With r²SCAN+rVV10, we obtain for the etch step (*Si)(*SiH)2SiH + NH3(g) → (*Si)(*SiH)SiH(NH2) + *SiH2 (NH3 breaking the Si-Si chain bond) on Si(110) surface with each topmost Si atom bonded to one H atom (cell area 1.25 nm²) a Si-N distance at the transition state (a bond that the reaction forms) of 1.82 Å, a Si-H distance at the transition state (a bond that the reaction forms) of 1.81 Å, a nitrogen–hydrogen separation in the transition state for the bond that breaks of 1.25 Å, a scissile Si–Si bond length in the transition-state geometry of 3.47 Å and a lower limit of the transition-state imaginary vibrational frequency of 934 cm^-1.
With r²SCAN+rVV10, we obtain for the reaction SiMe3(NMe2) → SiMe3* + NMe2* (SiMe3(NMe2) = (dimethylamino)trimethylsilane) on W(110) with a (2×1) overlayer of 0.5 ML O in threefold hollow sites (surface cell area 1.13 nm²) a Si–N separation at the saddle point for the bond that breaks of 2.21 Å and a TS imaginary frequency (lower bound) of 66 cm^-1.